DFT results

Ag2TiBr6 [P-31m] by HSE06 -> calculated band-gap energy 1.69 eV
TmAgTe2 [Pmc21] by HSE06 (remark: 4f levels left out) -> calculated band-gap energy 1.93 eV
LiMgGaF6 [P-31c] by r2SCAN -> calculated band-gap energy 7.25 eV
YbZrF6 [Fm-3m] by HSE06 -> calculated band-gap energy 1.95 eV
matlockite-type SrBrF [P4/nmm] by HSEsol -> calculated band-gap energy 6.31 eV
CuGaS2 (copper thiogallate) [Pna21] by HSE06 -> calculated band-gap energy 2.27 eV; vs observed: CuGaS2 (chalcopyrite, I-42d): band gap = 2.4 eV (300 K)
Tl2CuNiFeS4 [P4222] by HSE06+D3 -> calculated band-gap energy 1.22 eV
KCaP [P4/nmm] by PBE -> calculated band-gap energy 1.65 eV
AgBi2O2I3 [I4/mmm] by HSE06 -> calculated band-gap energy 0.00 eV
Fe2O(AsO4) [Cc] by PBEsol -> calculated band-gap energy 0.48 eV
Pa3TiSb5 [P63/mcm] by r²SCAN+rVV10 -> calculated band-gap energy 0.00 eV
BaBiO2Br [P4/mmm] by r²SCAN+rVV10 -> calculated band-gap energy 1.53 eV
Cs2Li4Te2Se [I4/mmm] by HSE06 -> calculated band-gap energy 3.08 eV
CsYCdS3 [R3m] by HSE06 -> calculated band-gap energy 3.26 eV
CuGaSiSe4 [I-4] by HSE06 -> calculated band-gap energy 2.61 eV
NaCr3V2S8 [Cm] by r2SCAN -> calculated band-gap energy 0.00 eV
RaTiF6 [Fm-3m] by HSE06 -> calculated band-gap energy 7.31 eV
cubic perovskite rubidium tantalate by HSE06 -> calculated band-gap energy 3.48 eV
TiNbFe4 [F-43m] by r2SCAN -> calculated band-gap energy 0.00 eV
TlGaTe2 (thallium gallium ditelluride) [I4/mcm] by G0W0 with spin-orbit coupling -> calculated band-gap energy 1.06 eV; vs observed: band gap = 1.2 eV (indirect)
Cs2LaAuCl6 [Fm-3m] by r²SCAN+rVV10 -> calculated band-gap energy 2.60 eV
SrAl2O(BO3)2 [R32] by HSE06 -> calculated band-gap energy 6.42 eV
Ni2CuGa4 [P4/mmm] by r2SCAN -> calculated band-gap energy 0.00 eV
Hf4C3Br2 [P-3m1] by r²SCAN+rVV10 -> calculated band-gap energy 0.00 eV